Computed values

Compound, Space group, System, Method, Remark, Result
BrLa4PSc4Se10, "P1, No. 1", -, r²SCAN, -, shear modulus 30 GPa; Young's modulus 78 GPa
YSc2Mo4Ge2Si2, Immm, -, r²SCAN, -, shear modulus 63 GPa; Young's modulus 165 GPa
Na11O16V4, "Pm, No. 6", -, r²SCAN+U, -, energy of formation -2.21 eV/atom
BC9N2, "Cm, No. 8", -, r²SCAN+U+rVV10, -, net moment 0.01 μB/atom
NiRh2Ti, "Cmcm, No. 63", -, r²SCAN, -, lead of parallel spins over the best other order 22 meV per magnetic atom
Bi2OSr4, "I4/mmm, No. 139", -, HSE06 with spin-orbit coupling, -, excess of the least direct gap over the band gap by HSE06 with spin-orbit coupling 0.18 eV; narrowing of HSE06's band gap by spin-orbit coupling 0.55 eV
Na15O20W4, "P-1, No. 2", -, r²SCANh, the magnetic order is undecided, net moment 0.03 μB/atom
YRhMoO6, Pna21, -, r²SCAN, -, shear modulus 84 GPa; Young's modulus 217 GPa
F8NiSn, "C2/m, No. 12", -, r²SCAN+rVV10, -, net moment 0.00 μB/atom
KSe4Si2, "C2/m, No. 12", -, HSE, -, theoretical least direct gap 2.88 eV; theoretical band gap with spin-orbit coupling 2.69 eV
brannerite-type CuO6V2, "C2/m, No. 12", -, r²SCAN+U+rVV10, -, theoretical band gap 1.94 eV
InLa7Ni8O32, "P1, No. 1", -, r²SCAN+U, -, energy of formation -1.76 eV/atom
Ni, "P63/mmc, No. 194", -, r²SCAN, -, energy of formation 0.02 eV/atom
O28Ru8Sr5, "P-1, No. 2", -, HSE, -, theoretical band gap 1.90 eV
In7Pd16Zr6, "Fm-3m, No. 225", interstitial carbon, r²SCAN, -, binding energy of one added C atom 1.51 eV; volume that one added C atom takes up -1.3 Å³; change of the cell's net moment with one C atom added 0.00 μB
CsLaTe4, "P4/nbm, No. 125", -, r²SCAN+rVV10, -, energy of formation -1.22 eV/atom
IO5Ta, "Pm, No. 6", -, "HSE06 with spin-orbit coupling where it matters, at 300 K", -, density-of-states mass of the electrons in HSE06 0.87 mₑ
CaLiMoO6Y(10-1) surface, "Pc, No. 7", -, r²SCAN, -, surface energy 1.00 J/m2
ZnRe2N4, Pbcm, -, r²SCAN, -, net moment 0.00 μB/atom
ZnTiN2, Cc, -, r²SCAN+rVV10, -, density 4.93 g/cm³; energy above competing phases 34 meV/atom; cohesive energy 5.12 eV/atom
Ca2Sb2Zn, "I-42d, No. 122", -, r²SCAN+rVV10, -, net moment 0.00 μB/atom
Al3SbTe3, "P-3m1, No. 164", -, HSE, -, theoretical least direct gap 1.81 eV; theoretical band gap with spin-orbit coupling 1.57 eV
B4Ca3O12Pd3, "I-43d, No. 220", -, r²SCAN+rVV10, -, net moment 0.00 μB/atom
GeO4Ra2, "Cmce, No. 64", -, HSE, -, theoretical least direct gap 4.94 eV